Ni2SnSb (P-6m2, hexagonal), +2.25% biaxial strain parallel to (11-20)
functional: HSE06 hybrid DFT
calculated bandgap: 0.00 eV

ordered TaPtS3Te0.5Se0.5 (Cm, monoclinic)
functional: r2SCAN meta-GGA
mean atomic volume: 21.4 Å³/atom

ordered Sn0.5Ge2.5C (Pmm2, orthorhombic)
functional: GFN1-xTB (tight binding)
lowest zone-centre optic mode frequency (negative when imaginary): 27.71 cm^-1

ordered Sn1.5Si2.5GeC3 (P3m1, trigonal), (0001)-plane biaxial strain: +1.6%, cell clamped out of plane
functional: r2SCAN+rVV10
mean NN distance: 2.021 Å
smallest first-neighbour distance of silicon: 1.864 Å